Simulation summary

amorphous InGaZnO4, Zn atom (with a share of the trapped electrons; neighbours O at 1.97, 1.98 and 2.09 Å; nearest metal In at 2.58 Å; 1.84 Å from the defect) at an O vacancy (charge 0; the missing O was bonded to 2 In and 2 Zn; nearest metals In at 1.7 Å, Zn at 1.8 Å, In at 2.4 Å, Ga at 3.0 Å and Zn at 3.5 Å) / HSE06 on r2SCAN geometries (remark: such values missed their lab check; a learned potential made the glass; includes a lasting rearrangement of the glass) / zinc-67 quadrupolar coupling C_Q 13.8 MHz / quadrupolar asymmetry 0.82
amorphous In-Ga-Zn-O (In:Ga:Zn = 1:1:2), Zn atom (bonded to 4 O; 2.91 Å from the defect) at interstitial H (charge -1; as H on metal; nearest metals Zn at 1.7 Å, Ga at 1.7 Å, Zn at 2.9 Å, Zn at 3.0 Å and In at 3.3 Å) / LAK on r2SCAN geometries (remark: such values missed their lab check; a learned potential made the glass; usually not the lowest form at this charge; includes a lasting rearrangement of the glass; the sign means little, as η is near 1) / zinc-67 quadrupolar coupling C_Q 21.4 MHz